Simulation summary

r2SCAN gives Ag3MgBa2As4 in P-4m2 a volume of 23.7 Å³/atom.